Calculated properties

## tetragonal Sr2ZrTiO6 (I4/m), shear strain of +5.4% between the [100] and [001] directions
rigid-ion Morse (force field) results
E_strain: 11.01 meV per atom
shear stress component: 5.045 GPa

## FeB-type YPt (Pnma), uniaxially strained by +2.4% along [001]
PET-MAD-S 1.6 (machine-learned potential) results
E_strain: 2.906 meV per atom
σ (uniaxial, tension positive): 1.700 GPa

## monoclinic Ga5AlN4P2 (Cm), +2% (001) biaxial strain
MACE-MPA-0 (machine-learned potential) results
E_strain: 5.621 meV per atom
mean in-plane stress (negative in compression): 3.123 GPa

## tetragonal Cu15Al4 (P4/mmm), +4.5% (001) biaxial strain
LDA results
remark: doubtful
E_strain: 13.88 meV per atom

## trigonal Cd2SSe (P3m1), uniaxially strained by +0.75% along [0001]
GGA-PBEsol results
E_strain: 0.258 meV per atom
σ (uniaxial, tension positive): 0.484 GPa

## TiMoAl4 (Amm2), +2% biaxial strain in the (010) plane, other dimensions held
EAM (force field) results
remark: doubtful: it relaxed to a cell whose proportions differ from the given one's by over 8%
E_strain: 4.551 meV per atom
mean in-plane stress (negative in compression): 2.083 GPa

## rhombohedral Li2FeNi3O8 (R-3m), +3% strain along the [0001] axis, no transverse cell relaxation
GGA-PBEsol results
remark: doubtful
E_strain: 6.399 meV per atom
σ (uniaxial, tension positive): 7.910 GPa

## monoclinic Sc3NiSi3 (C2/m), biaxially strained by -4.5% in the (001) plane, cell otherwise fixed
MACE-MPA-0 (machine-learned potential) results
E_strain: 58.25 meV per atom
mean in-plane stress (negative in compression): -13.96 GPa

## Hf6CoNi3Si6 (Cm), +0.75% biaxial strain in the (001) plane
PET-OMat-S (machine-learned potential) results
E_strain: 1.660 meV per atom
mean in-plane stress (negative in compression): 2.251 GPa

## tetragonal MoGeSi (I4mm), +0.8% (001) biaxial strain
LDA results
E_strain: 2.379 meV per atom
mean in-plane stress (negative in compression): 3.607 GPa

## stannite Cu2HgGeS4 (I-42m), +2.25% biaxial strain in the (001) plane, other dimensions held
GGA-PBEsol results
E_strain: 10.10 meV per atom
mean in-plane stress (negative in compression): 3.522 GPa

## WMoS4, 2D form, uniaxial strain of +3% in the sheet plane, transverse to the shortest primitive vector
GGA-PBEsol results
E_strain: 10.20 meV per atom
uniaxial membrane stress (negative in compression): 3.851 N/m

## trigonal Ge5Si3 (P3m1), +3.6% strain along the [1-100] axis, no transverse cell relaxation
GGA-PBEsol results
E_strain: 12.77 meV per atom
σ (uniaxial, tension positive): 5.110 GPa

## BaNi2P2O8 (R-3), +1.5% biaxial strain in the (10-10) plane
SevenNet-0 (machine-learned potential) results
E_strain: 1.948 meV per atom
mean in-plane stress (negative in compression): 1.642 GPa

## orthorhombic In2AlAs2Sb (Imm2), -2.4% (010) biaxial strain
GGA-PBEsol results
E_strain: 11.41 meV per atom
mean in-plane stress (negative in compression): -2.608 GPa

## orthorhombic La-123, uniaxially strained by +2% along [001]
PET-OMAD-S (machine-learned potential) results
E_strain: 1.833 meV per atom
σ (uniaxial, tension positive): 2.166 GPa

## monoclinic Ni4SiGe3 (Pm), +1% (001) biaxial strain
PET-OMAD-S (machine-learned potential) results
E_strain: 1.782 meV per atom
mean in-plane stress (negative in compression): 2.170 GPa

## orthorhombic Gd2GeSi (Amm2), +0.8% (001) biaxial strain
PET-OMat-S (machine-learned potential) results
E_strain: 1.632 meV per atom
mean in-plane stress (negative in compression): 1.373 GPa

## trigonal Ga5AlN6 (P31m), +1.5% (0001) biaxial strain
GFN1-xTB (tight binding) results
E_strain: 3.762 meV per atom
mean in-plane stress (negative in compression): 3.042 GPa

## trigonal InGa3Se4 (P3m1), uniaxially strained by -1.2% along [11-20]
revPBE+D3(BJ) results
E_strain: 0.803 meV per atom
σ (uniaxial, tension positive): -0.835 GPa

## rocksalt tin monosulfide, biaxially strained by +2% in the (001) plane, cell otherwise fixed
GGA-PBE results
E_strain: 8.187 meV per atom
mean in-plane stress (negative in compression): 2.582 GPa

## rhombohedral Li2TaNbO6 (R-3), +2.4% (0001) biaxial strain
GGA-PBE results
E_strain: 8.548 meV per atom
mean in-plane stress (negative in compression): 5.389 GPa

## fluorite-type nickel disilicide, uniaxially strained by -0.75% along [110]
GFN1-xTB (tight binding) results
E_strain: -1.048 meV per atom
σ (uniaxial, tension positive): 1.070 GPa

## HfMnGe (P-62m), +0.75% uniaxial strain along [0001]
GGA-PBEsol results
E_strain: 0.413 meV per atom
σ (uniaxial, tension positive): 0.988 GPa